Computed values

Compound  Space group  Functional  Surface energy [J/m2]
(20-21) WC-type TaN surface  -  r2SCAN meta-GGA  3.25
(100) Ti2Li4O5 surface  No. 65  r2SCAN meta-GGA  0.85
(10-1) NbIBr2Cl surface  No. 12  r2SCAN+rVV10  0.15
(20-21) BiSc2Se surface  No. 194  r2SCAN+rVV10  1.01